DFT results

## GaSb–In0.625Al0.25Ga0.125As0.625Sb0.375 heterointerface (substrate: InAs(110))
HSE06 with spin–orbit coupling results
conduction band offset ΔEc (positive if lower in GaSb): -0.471 eV
valence band offset ΔEv (positive if lower in In0.625Al0.25Ga0.125As0.625Sb0.375): 0.452 eV
calculated energy gap of GaSb: 0.619 eV
calculated energy gap of In0.625Al0.25Ga0.125As0.625Sb0.375: 0.600 eV